Computed values

Crystal, Space group, Case, Theory, Remark, Result
fluorite-type CoSi2, Fm-3m, "(111) surface, 15.3 Å film", LDA, -, "near-Fermi-level density of states (DOS, window half-width ≈ 0.2 eV) 0.461 states/eV per atom"
YSb, -, "(001) film, about 9 Å thick", r²SCAN, -, calculated E_gap 0.00 eV
(100) Sr2HfTiO6 surface, #87, 11.2 Å film, GGA-PBEsol, -, surface energy 1.17 J m-2
TiNiSi2, Pmmn, "neutral Ti-on-Ni antisite, 32-atom cell, from the pure elements", GGA-PBE, doubtful: it includes the strain energy of another functional's geometry, defect formation energy 0.66 eV